First-principles data

Formula & Symmetry & System & Functional & Remark & Result \\
\hline
amorphous indium gallium oxide with an atomic In:Ga ratio of 1:2 & - & Ga atom (bonded to 4 O; 3.38 Å from the defect) at interstitial H (charge +1; as a hydroxyl; nearest metals Ga at 2.2 Å, Ga at 2.4 Å, Ga at 2.5 Å, In at 2.9 Å and Ga at 3.3 Å) & r²SCAN & such values missed their lab check; a learned potential made the glass & ⁷¹Ga quadrupolar coupling constant C_Q 8.6 MHz; quadrupolar asymmetry parameter η$_{Q}$ 0.36 \\
SiO$_{2}$ on a 4H-SiC(11$\bar{2}$0) substrate & - & C atom (bonded to 3 Si at 1.84 to 1.85 Å; 2.3 Å from the defect's centre; 2.2 Å into the 4H-SiC from the interface) at a Si vacancy with added 2 H (charge -1; spin moment 1 μB; 2.1 Å into the 4H-SiC from the interface) in a stack & PBEsol ΔSCF on HSE06 geometries & atoms' shifts narrowly missed their lab check; one small model of the interface; includes a move of the unpaired electrons, which photoemission may not show & C 1s binding energy shift due to final-state effects, relative to the average inside the 4H-SiC with the defect absent -1.03 eV \\
wurtzite GaN & P6$_{3}$mc, hexagonal & Be on the Ga site complexed with Cd on the Ga site, in its lowest form at each charge & HSE & the pair may not be bound; not checked against measurements & change in defect formation energy at -1.5% volumetric strain under hydrostatic deformation, charge state -2, Fermi level at the VBM 39 meV; change in defect formation energy at +1.5% volumetric strain under hydrostatic deformation, charge state -2, Fermi level at the VBM -45 meV; formation enthalpy change of the defect in charge state -2 with -2% equibiaxial strain in the (001) plane, Fermi energy at the valence-band edge -70 meV; formation enthalpy change of the defect in charge state -2 with +2% equibiaxial strain in the (001) plane, Fermi energy at the valence-band edge -286 meV; formation energy at -1% strain under [100] uniaxial stress relative to the unstrained crystal, charge state -2, energetically most favourable orientation, Fermi level at the valence band maximum -88 meV; formation energy at +1% strain under [100] uniaxial stress relative to the unstrained crystal, charge state -2, energetically most favourable orientation, Fermi level at the valence band maximum -76 meV \\
C & Fd-3m & interstitial Cu at the intrinsic stacking fault on (111), charge +1 & r2SCAN (VASP) & - & Bader charge of Cu at the lowest-energy site in the fault 0.8 e; minimum Cu–C separation for the most stable site within the fault 1.801 Å; Bader charge on Cu in the bulk-like region far from the fault 0.7 e; shortest Cu–C bond length far from the fault 1.703 Å \\
clean Y$_{2}$O$_{3}$(111) surface of the bixbyite phase & - & ligand transfer O* + BF3 → O-BF2* + F*, which hands F to a top Y atom (originally bonded to 5 O), 1.94 nm² cell & RPBE//r2SCAN+rVV10 & not checked against measurements & adsorption energy before reaction (negative if bound) -1.99 eV \\
amorphous InGaZnO$_{4}$ generated with a cooling rate of 270 K/ps & - & O atom (of a hydroxyl; neighbours Ga at 1.92 Å (which has 4 O), Zn at 2.17 Å (4 O), In at 2.19 Å (6 O); H at 0.989 Å; 0.99 Å from the defect) at interstitial H (charge +1; as a hydroxyl; nearest metals Ga at 2.4 Å, Zn at 2.6 Å, Ga at 2.6 Å, In at 2.7 Å and In at 2.7 Å) & r2SCAN with a full core hole & such values missed their lab check; a learned potential made the glass & O K-edge absorption onset shift relative to the same atom without the defect 2.23 eV; shift of the intensity-weighted mean energy of the O K-edge absorption vs. the same atom with the defect absent 0.97 eV \\
amorphous In-Zn oxide (In:Zn = 1:3) & - & Zn atom (bonded to 4 O; 3.96 Å from the defect) at interstitial H (charge +1; as a hydroxyl; nearest metals Zn at 2.4 Å, Zn at 2.5 Å, Zn at 2.7 Å, In at 2.8 Å and Zn at 3.0 Å) & HSE06 on r2SCAN geometries & such values missed their lab check; a learned potential made the glass & ⁶⁷Zn quadrupolar coupling constant C_Q 18.1 MHz \\
cyclo-[C(CHCH$_{2}$)CHCHCHCH] on Al-terminated Ni$_{2}$Al$_{3}$(10$\bar{1}$1) & - & - & rev-vdW-DF2 & - & net atoms-in-molecules (AIM) charge of the adsorbate -2.13 e; work function change upon adsorption at one adsorbate per 1.21 nm² -0.16 eV; highest harmonic wavenumber of the adsorbate 3117 cm-1 \\
amorphous In-Ga-Zn oxide (In:Ga:Zn = 2:1:3) & - & Zn atom (bonded to 4 O at 1.90 to 2.08 Å), defect-free, quenched sample 3 & r²SCAN & such values missed their lab check; a learned potential made the glass; the sign means little, as η is near 1 & ⁶⁷Zn quadrupolar coupling constant C_Q 17.3 MHz; quadrupolar asymmetry parameter η$_{Q}$ 0.97 \\
m-HfO$_{2}$ & - & S on the O site complexed with interstitial Cu, charge +2, spin 1/2, on the O site with 3 Hf at a mean 2.08 Å, about C1 symmetry, nucleus: Hf with 7 O at 2.04 to 2.20 Å, 3.0 Å from the atom with the most spin & DD-PBE0 on HSE06 geometries & - & spin-up minus spin-down electron count in the atom's Voronoi cell -0.002 electrons \\
AlI$_{3}$(ads) → AlI$_{2}$(ads) + I(ads) on Me-amd-precovered (2.5 nm⁻²) Al/Sc-terminated Al$_{3}$Sc(111) & - & 2.03 nm² cell, Me-amd: N,N'-dimethylacetamidinate & RPBE//rev-vdW-DF2 & the clean surface's cell may differ in width & E$_{TS}$(covered) − E$_{TS}$(clean), both relative to the gas phase 1.03 eV \\
amorphous 3:2:1 indium-gallium-zinc oxide & - & O atom (neighbours Ga at 1.86 Å (which has 4 O), In at 2.14 Å (5 O), In at 2.17 Å (5 O); 2.06 Å from the defect) at an O vacancy (charge +2; the missing O was bonded to 3 In; nearest metals In at 2.0 Å, In at 2.3 Å, In at 2.4 Å, Ga at 3.1 Å and Ga at 3.4 Å) & LAK ΔSCF on r2SCAN geometries & not checked against measurements; a learned potential made the glass; without the cell's charged background, about 0.2 eV higher per unit of positive charge & core-electron binding energy shift ΔCEBE of O 1s from the O mean in the defect-free film 0.74 eV \\
OH⁻ attack on the Ge-Ge bond of GeH-Ge in water, at a corner site of a ten-atom Ge cluster capped with H that models a Ge(111) surface & - & 3 further explicit waters, etchant at 1 mol/L, direct path with no adduct & PBE0-D3(BJ)/SMD//B3LYP-D4 & this method missed its lab check; ωB97M-V's barriers for Ge and SiGe are far above those from measured etch rates & ΔG‡ at 25 °C (maximum rise in G from the reactants or any prior minimum) 123.4 kJ mol⁻¹; per-bond log10 TST rate (rate in s⁻¹) for 1 M etchant at T = 25 °C -8.8 \\
bilayer of GaSe-type Ga2SSe (S-Ga-Ga-Se from the bottom) on HfS2 in AbC AccA stacking & - & sites lettered from the bottom, anions in capitals, strained to a common lattice & r2SCAN+rVV10 & not checked against measurements & interlayer distance between facing atomic planes 3.111 Å; potential step (top vacuum minus bottom vacuum) 224.0 mV; rigid-layer shear mode frequency 15.0 cm-1; interlayer breathing frequency ω$_{LB}$ in the rigid-layer model 29.6 cm-1; sheet density of electrons donated by the lower layer to the upper layer -0.50 ×10¹² cm⁻² \\
polar orthorhombic (space group No. 29) Hf$_{0.5}$Zr$_{0.5}$O$_{2}$ co-substituted with Al (3.12% of cation sites) and Gd (3.12% of cation sites) plus compensating O-site vacancies (1.56% of O sites) & - & stress-free, one quasi-random Hf15Zr15AlGdO63 cell, single domain, axis 1 the long one and 3 along the polarization as counted from fluorite & HSE & not checked against measurements & d33 piezoelectric coefficient -1.8 pm/V; d31 piezoelectric coefficient -5.3 pm/V; d32 piezoelectric coefficient -1.6 pm/V; d15 piezoelectric coefficient -4.2 pm/V; d24 piezoelectric coefficient 8.1 pm/V; film piezoelectric modulus d33,f under substrate clamping, along c -3.57 pm/V \\
hydroxylated m-ZrO$_{2}$($\bar{1}$11) surface at a bridging OH coverage of 4.5 nm⁻² & - & band of the Hf-O stretch of O bonded to Hf and Zr (one mode per cell) at the reacting site before the step O-H* + O-HfCl3* → (O)2HfCl2* + HCl (earlier: HfCl4 binds at O-H and loses Cl as HCl), 1.3 nm² cell & r2SCAN+rVV10 & - & bond length averaged over the stretching bonds 1.894 Å; longitudinal Cartesian force constant between the bonded atoms 22.6 eV/Å² \\
a single Mn adatom on bare wurtzite ZnO(10-10) & - & - & rev-vdW-DF2 & the same calculation in r2SCAN+rVV10 missed its lab check on barriers; the adatom is metastable, as it's lower once it enters or rearranges the surface & minimum activation energy for surface diffusion by hopping 0.263 eV; E$_{a}$ for hopping along the second-fastest diffusion direction 1.565 eV \\
clean (2 × 1) Ge(001) surface & - & band of the Ge-H stretch of GeH bonded to three Ge (one mode per cell) at the reacting site after the step SiH3CH3(g) → SiH2CH3* + H* (at the two atoms of one dimer (bare Ge and bare Ge)), 2.6 nm² cell & rev-vdW-DF2 & the product may have lower forms & bond length averaged over the stretching bonds 1.563 Å \\
loss of one H atom from adsorbed HCOOH to the Mo(110) surface, leaving HCOO* and H*, at a CH$_{2}$CHCH$_{2}$ precoverage of 2.7 per nm² & - & 1.12 nm² cell & optB88-vdW//rev-vdW-DF2 & the same calculation in rev-vdW-DF2 missed its lab check on clean surfaces' barriers; any barrier to entering the layer is left out; further bonds break past the saddle & apparent activation energy relative to the gas-phase reactant -1.13 eV \\
amorphous-phase SnO$_{2}$ & - & reaction Sn-O + NH3 → Sn-NH2 + H-O of one molecule with one Sn-O bond, at one 2.06 Å bond picked as typical, with the attacked Sn bonded to 5 O, and the leaving O to 3 Sn at angles of 119° and 131° to the bond & r2SCAN on r2SCAN+rVV10 geometries & barely checked against measurements; a learned potential made the glass; other bonds change too; probably about 0.2 eV too low, to judge by coupled cluster on molecules; the search is unsure in glasses with a metal & TS energy (relative to the isolated molecule and bare glass) 3.01 eV; E$_{TS}$ − E(lowest state of the molecule beside the bond) 0.75 eV \\
amorphous-phase CaMgSi$_{2}$O$_{6}$ & - & reaction Si-O + NH3 → Si-NH2 + H-O of one molecule with one Si-O bond, at one 1.6 Å bond picked as typical, with the attacked Si bonded to 4 O, and the leaving O to 1 Si, 1 Mg and 1 Ca at angles of 118° and 144° to the bond, in the product & r2SCAN+rVV10 & a learned potential made the glass; other bonds change too & Bader charge on the attacked Si atom 3.19 e; atoms-in-molecules (AIM) net charge of the leaving oxygen -1.34 e; partial charge (Bader) on the molecule's N -1.76 e; Bader charge of the transferred hydrogen 0.59 e \\
loss of one H atom from adsorbed N$_{2}$H$_{4}$ to the Ru(0001) surface, leaving NH$_{2}$NH* and H*, at a CH$_{3}$ precoverage of 5.9 per nm² & - & 1.02 nm² cell & harmonic transition-state theory on r2SCAN+rVV10//rev-vdW-DF2 & the same calculation in rev-vdW-DF2 missed its lab check on clean surfaces' barriers & log10 k$_{fwd}$ (s⁻¹) at 200 °C 6.7; log10 k$_{fwd}$ (s⁻¹) at 300 °C 7.9; log10 k$_{fwd}$ (s⁻¹) at 400 °C 8.7; log10 of the reverse rate constant in s⁻¹ at 300 °C, per site at unit coverages 2.0 \\
Si(100)-(2×1), with one OH and one H on each dimer, and every OH on the same side of the row & - & N atom (in C3HCoNO4; bonded to H, O and Co, and to Si of the surface) of reacted Co(CO)3(NO) (turned into C3HCoNO4 (with H from the slab, on Si)), coverage 0.85 per nm² & r2SCAN on r2SCAN+rVV10 geometries & the surface is metastable, as it has a lower form; other products may be lower & atoms-in-molecules (AIM) charge on N in the ground state -0.94 e \\
interstitial hydrogen in amorphous indium tungsten oxide (In:W = 5:1) & - & 165-atom sample no. 6 & HISS + transition-state theory with r2SCAN prefactors & a learned potential made the glass; the activation energy is too high, to judge by measurements on In-Ga-Zn oxides & log10 D$_{eff}$ [cm²/s] (T = 200 °C, E$_{F}$ = CBM, trapping at q = -1) -18.0; log10 D$_{eff}$ [cm²/s] (T = 400 °C, E$_{F}$ = CBM, trapping at q = -1) -12.6 \\
second transition state in the aqueous cleavage of the Si-N bond of SiF3-N(SiH3)2 (a cluster model of silicon nitride) by acetic acid & - & 3 further explicit waters, etchant at 1 mol/L, associative path; at this point: H transfer & B3LYP-D4/C-PCM & - & distance between the central Si and the leaving N 1.732 Å; imaginary frequency (absolute value) 434 cm-1 \\
periclase (MgO) & - & Zr on the Mg site, net spin 0 μB at charge +2 and 1 μB at charge +1 & HSE & such values missed their lab check & 0 K emission peak width (FWHM) for capture of a VBM hole by the +1 charge state 0.75 eV \\
unsupported w-AlN(10$\bar{1}$0) film (P6_3mc, 6 cation layers) & - & 3×2 cell, bare, doped with 1 Ga for Al per 92 Å² cell, dopants in the middle layers & r2SCAN+rVV10 & not checked against measurements & solution energy (taking up wurtzite GaN and giving off wurtzite AlN) 0.042 eV per Ga; magnitude of the doping-induced change in the vacuum-level step 0.00 eV \\
the reaction Ru(CH3)F4* + H* → RuF4* + CH4* on Al/Ru-terminated RuAl(110) & - & - & harmonic transition-state theory on r2SCAN+rVV10//rev-vdW-DF2 & the same calculation in rev-vdW-DF2 missed its lab check on barriers; the energy of spin polarization is rev-vdW-DF2's; the barrier may be far too high, as the top wasn't joined to the reactant; no saddle, as the path falls straight to the products; the slab's lower magnetic state isn't used & log10 of the reverse rate constant in s⁻¹ at 300 °C, per site at unit coverages -1.0 \\
reaction Rh(acac)(cod)* → Rh(cyclo[CH2CH2CHCHCH2CHCHCH])(acac)* + H* on Rh(211) precovered with 11.2 H per nm² & - & 1.78 nm² cell, acac: acetylacetonate, cod: 1,5-cyclooctadiene & r2SCAN+rVV10//rev-vdW-DF2 & the same calculation in rev-vdW-DF2 missed its lab check on clean surfaces' barriers; any barrier to entering the layer is left out; the slab's lower magnetic state isn't used & apparent activation energy relative to the gas-phase reactant -2.04 eV \\
atomic H on the Si-terminated C49-TiSi2(021) surface & - & axes a < c < b, the most weakly bound atom of an adsorbed layer of 9.8 H atoms/nm² (8 per cell), with the others left on the surface, most stable site & rev-vdW-DF2 & the real surface would probably be partly covered by its own adatoms & maximum host-atom displacement induced by all H atoms in the cell 0.78 Å; elastic energy stored in the cell's host lattice by all its hydrogen atoms 1.59 eV \\
β-Si3N4(0001) with 6.0 NH2 and 6.0 NH per nm² & - & reaction N-Ti(NMe2)3* + NH3 + NH3 → N-Ti(NH2)(NMe2)2* + HNMe2 + NH3 (co-reactant's ligand exchange; following N-H* + Ti(NMe2)4 → N-Ti(NMe2)3* + HNMe2; the grafted Ti is bonded to one NH of the surface), 1.50 nm² cell & transition-state theory on HSE06-D3(BJ)//r2SCAN+rVV10 with a ωB97M-V cluster correction & r2SCAN+rVV10 missed its lab check on barriers & log10(k/s⁻¹) from the adsorbed state at 100 °C -0.8; log10(k/s⁻¹) from the adsorbed state at 200 °C 1.7; log10(k/s⁻¹) from the adsorbed state at 300 °C 3.3; log10(k/s⁻¹) from the adsorbed state at 400 °C 4.5 \\
the reaction SiH3OCH(CH3)2* → CH3CH(CH3)O* + SiH3* on Si/Ti-terminated Ti5Si3(0001) & - & - & rev-vdW-DF2 & not checked against measurements; the program warned about an electronic state & reaction energy at infinite separation of the adsorbed species -1.28 eV \\